Calculated properties

With PBEsol on rescaled r²SCAN geometries, we obtain for a free-standing (111) slab, 1.18 nm thick, of scandium trialuminide [Pm-3m, cubic] (5 layers of atoms, upper face decorated with ordered hydrogen adatoms at an areal density of 3.5 nm⁻²) (remark: not checked against measurements) a hydrogen adsorption energy ΔE_ads per adatom (referenced to ½ H2, negative if favorable, without zero-point correction) of -0.48 eV.
With RPBE on rescaled r²SCAN geometries, we obtain for a free-standing (001) slab, 0.59 nm thick, of niobium arsenide [I41md, tetragonal] (asymmetric slab of 4 atomic layers, ordered H adlayer (8.3 atoms/nm²) on the Nb-terminated top surface) (remark: not checked against measurements) a hydrogen adsorption energy ΔE_ads per adatom (referenced to ½ H2, negative if favorable, without zero-point correction) of -0.59 eV.
With PBEsol on rescaled r²SCAN geometries, we obtain for a free-standing (110) slab, 0.67 nm thick, of molybdenum [Im-3m, cubic] (3 layers of atoms, upper face decorated with ordered hydrogen adatoms at an areal density of 7.1 nm⁻²) (remark: not checked against measurements) a hydrogen adsorption energy ΔE_ads per adatom (referenced to ½ H2, negative if favorable, without zero-point correction) of -0.96 eV.
Calculations on a free-standing (110) slab, 1.05 nm thick, of ruthenium aluminide [Pm-3m, cubic] (5 layers of atoms, upper face decorated with ordered hydrogen adatoms at an areal density of 7.9 nm⁻²) with RPBE on rescaled r²SCAN geometries (remark: not checked against measurements) yield a hydrogen adsorption energy ΔE_ads per adatom (referenced to ½ H2, negative if favorable, without zero-point correction) of -0.59 eV.